Computed values

tetragonal AgF₁₆Mo₂Zn (I4/m) was studied in r²SCAN+U, where its V/N equals 18.3 Å³ per atom.
Within r²SCAN+rVV10, triclinic Bi₂Br₉Rb₃ (P1) is found to have a V/N of 36.0 Å³ per atom.
Within DFT-r2SCAN, monoclinic CuNa₃O₈P₂ (C2/m) is found to have a V/N of 11.1 Å³ per atom.
HfMoO4(TeO3) (P-1) was studied in r²SCAN+D4, where its V/N equals 16.8 Å³ per atom.
monoclinic BCa₂Ni₂ (C2/c) was studied in DFT-r2SCAN, where its V/N equals 16.9 Å³ per atom.
CsK3F4 (C2/m) was studied in DFT-HSE06, where its V/N equals 21.5 Å³ per atom.
rhombohedral Mg₂Ni₃O₅ (R3̄m) was studied in DFT-r2SCAN, where its V/N equals 9.1 Å³ per atom.
CrNbTcO6 (P42nm) was studied in r²SCAN+U, where its V/N equals 11.0 Å³ per atom.
tetragonal K₂LaO₇Ru₂ (I4/mmm) was studied in DFT-r2SCAN, where its V/N equals 13.7 Å³ per atom.
CsAgCu2Se2 (C2/m) was studied in DFT-PBE, where its V/N equals 32.6 Å³ per atom.
Within DFT-PBE, hexagonal CaOSZn (P6₃mc) is found to have a V/N of 17.7 Å³ per atom.
hexagonal Cs₂O₃Th (P6₃/mcm) was studied in r²SCAN+rVV10, where its V/N equals 21.8 Å³ per atom.